First-principles data

Compound  Space group  Case  Method  Remark  Surface energy σ [J m-2]
SmPdSb2  P4/nmm  (1 0 2) slab  DFT-r2SCAN  -  0.8
Zr5AuIn2  P4/mmm  (2 0 1) slab  DFT-PBEsol  -  1.6
K2Cd3SnP4  Cm  (5 1 -1) slab  DFT-r2SCAN  -  0.5
AgInSiTe4  I-4  (1 1 0) slab  r2SCAN+rVV10  -  0.5
CdBeS2  Pna2_1  (1 2 0) slab  r2SCAN+rVV10  -  0.6
polar orthorhombic HfO2  Pca2_1  (1 1 1) slab  r2SCAN+rVV10  -  1.7
KAlSb4  Pnma  (1 0 1) slab  DFT-r2SCAN  perhaps lowered by a distortion  0.5
Ni3RhGa4  R3  (10-11) slab, NM calculation  DFT-r2SCAN  -  1.4
Ni6GaAs  P4/mmm  (001) surface  DFT-r2SCAN  -  1.8
Al5Sb3Te3  Cm  (1 1 1) slab  DFT-r2SCAN  may be polar  0.6
ZrTi2N2  P-3m1  (01-11) slab  DFT-r2SCAN  -  1.7
Zn2GeO4  R-3  (10-10) slab  DFT-r2SCAN  -  1.1